{"formula": "LaMg2Au4Zn", "sg": "R-3m", "xc": "r2SCAN meta-GGA", "incompressibility [GPa]": 87}
{"formula": "monoclinic lithium metaborate (LiBO2)", "sg": "P21/c", "xc": "r2SCAN meta-GGA", "incompressibility [GPa]": 62}
{"formula": "monoclinic MnFe3(PO4)4", "sg": "Pm", "xc": "r²SCAN+U", "incompressibility [GPa]": 60}
{"formula": "triclinic Mn2P3O10", "sg": "P-1", "xc": "r²SCAN+U", "incompressibility [GPa]": 44}